Computed values

Compound	Symmetry	System	Theory	Remark	Result
hydroxyl-terminated hexagonal La2O3(0001) with a surface OH density of 10.0 nm⁻²	-	surface O atom (bonded to H and 2 La; accepting an H bond from O; 0.2 Å above the adsorbate-free surface's top heavy atom) beside intact adsorbed HCOOH, 0.83 nm⁻² coverage	r2SCAN on r2SCAN+rVV10 geometries	one of several forms of this termination; the surface is metastable, as it has a lower form; at best metastable, as a reacted form is lower; a bond of the surface opens	ground-state q_Bader(O) -1.35 e
hydroxylated m-HfO2(-111) surface with terminal OH, bridging OH and H2O coverages of 2.3, 2.3 and 2.3 nm⁻²	-	O atom (in C5HF6O2; bonded to C; accepting 2 H bonds from O) of reacted hexafluoroacetylacetone (enol) (split into C5HF6O2 (on Hf) and H (on O)), 0.76 nm⁻² coverage	r2SCAN on r2SCAN+rVV10 geometries	other products may be lower	ground-state q_Bader(O) -1.18 e; Bader atomic charge q(O) in the core-hole final state, hole charge counted -0.72 e; number of electrons gained by the adsorbate on core-hole formation from Bader analysis, which overestimates the charge transfer 0.15
monoclinic ZrO2	P21/c	Ta on Zr's site next to a vacancy of O, charge +1, on the O site with 4 Zr at 2.15 to 2.27 Å	r2SCAN	the vacancy's electrons may be shared out unevenly	net Bader charge of one oxygen atom located 3.5 Å from the centre of the defect -1.30 e; net Bader charge of one zirconium atom located 3.8 Å from the centre of the defect 2.67 e; net Bader charge of one oxygen atom located 3.9 Å from the centre of the defect -1.31 e; net Bader charge of one oxygen atom located 4.0 Å from the centre of the defect -1.30 e; net Bader charge of one zirconium atom located 4.1 Å from the centre of the defect 2.67 e
bare bixbyite In2O3(111)	-	surface O atom (bonded to In, and to W of the adsorbate; 1.0 Å above the adsorbate-free surface's top heavy atom) beside reacted WF6 (split into F5W (on In and O) and F (on In)), coverage 0.56 per nm²	r2SCAN on r2SCAN+rVV10 geometries	other products may be lower	ground-state q_Bader(O) -0.95 e
Y2O3(111) (bixbyite, clean surface)	-	surface O atom (bonded to 3 Y, and to Mo of the adsorbate; 0.4 Å above the adsorbate-free surface's top heavy atom) beside reacted MoF6 (split into F5Mo (on O and Y) and F (on Y)), 0.52 nm⁻² coverage	r2SCAN on r2SCAN+rVV10 geometries	other products may be lower; less sure, as electrons probably drifted into a level that the hole pulls down	Bader atomic charge q(O) in the core-hole final state, hole charge counted -0.72 e
amorphous SiO2 with 4.1 F per nm²	-	surface O atom (bonded to Si, and to Mo of the adsorbate; 0.4 Å below the adsorbate-free surface's top heavy atom) beside reacted Mo(NMe2)4 (inserted into a surface Si-O bond), coverage 0.69 per nm²	r2SCAN on r2SCAN+rVV10 geometries	one small patch, and a learned potential made the glass; the surface is metastable, as it has a lower form; other products may be lower	ground-state q_Bader(O) -1.51 e; Bader atomic charge q(O) in the core-hole final state, hole charge counted -0.86 e
HfZrO4	Pc	C on O's site next to Ta on Hf's site, polar orthorhombic phase, Hf and Zr in alternate (001) planes, charge -1, on the O site with 2 Hf at 2.12 to 2.24 Å and 2 Zr at 2.15 to 2.26 Å	r2SCAN	-	net Bader charge of one oxygen atom located 2.2 Å from the centre of the defect -1.33 e; average Bader charge of 2 O atoms 2.3 Å from the defect center -1.31 e; net Bader charge of one oxygen atom located 2.5 Å from the centre of the defect -1.30 e; net Bader charge of one zirconium atom located 2.6 Å from the centre of the defect 2.52 e; net Bader charge of one hafnium atom located 2.7 Å from the centre of the defect 2.57 e; net Bader charge of one oxygen atom located 2.7 Å from the centre of the defect -1.33 e
hydroxylated α-Al2O3(0001) slab carrying 15.3 bridging OH groups per square nanometer of surface	-	surface O atom (bonded to H and 2 Al, and to Ni of the adsorbate; donating 2 H bonds to O; 0.1 Å above the adsorbate-free surface's top heavy atom) beside the adsorbed product of the step Ni(CO)4 → Ni(CO)3* + CO, 0.73 nm⁻² coverage	r2SCAN on r2SCAN+rVV10 geometries	the product may have lower forms	ground-state q_Bader(O) -1.47 e; Bader atomic charge q(O) in the core-hole final state, hole charge counted -0.94 e
bare wurtzite ZnO(10-10)	-	surface O atom (bonded to 2 Zn, and to Si of the adsorbate; level with the adsorbate-free surface's top heavy atom) beside reacted SiH4 (split into SiH3 (on O) and H (on Zn)), coverage 0.75 per nm²	r2SCAN on r2SCAN+rVV10 geometries	other products may be lower	ground-state q_Bader(O) -1.50 e; Bader atomic charge q(O) in the core-hole final state, hole charge counted -0.91 e
clean Pt(111)	-	O atom (in C12H9Co2O6; bonded to C; O-C 1.14 Å; one of 2 alike) of reacted dicobalt hexacarbonyl tert-butylacetylene (split into C12H9Co2O6 (on Pt) and H (on Pt)), 0.94 nm⁻² coverage	r2SCAN on r2SCAN+rVV10 geometries	other products may be lower	ground-state q_Bader(O) -1.11 e
bare β-Ga2O3(010)	-	surface O atom (bonded to 2 Ga, and to B of the adsorbate; 0.9 Å above the adsorbate-free surface's top heavy atom) beside reacted B2H6 (split into B2H5 (on O) and H (on Ga)), coverage 0.73 per nm²	r2SCAN on r2SCAN+rVV10 geometries	the surface is metastable, as it has a lower form; other products may be lower	ground-state q_Bader(O) -1.43 e; Bader atomic charge q(O) in the core-hole final state, hole charge counted -0.86 e
rhombohedral perovskite AlLaO3	-	pair made of substitutional nitrogen on the oxygen site and substitutional hafnium on the aluminum site, charge state +2	r2SCAN	-	net Bader charge of one oxygen atom located 3.1 Å from the centre of the defect -1.44 e; net Bader charge of one lanthanum atom located 3.1 Å from the centre of the defect 2.14 e; net Bader charge of one oxygen atom located 3.3 Å from the centre of the defect -1.55 e; net Bader charge of one oxygen atom located 3.4 Å from the centre of the defect -1.57 e; net Bader charge of one oxygen atom located 3.5 Å from the centre of the defect -1.54 e; net Bader charge of one oxygen atom located 3.6 Å from the centre of the defect -1.56 e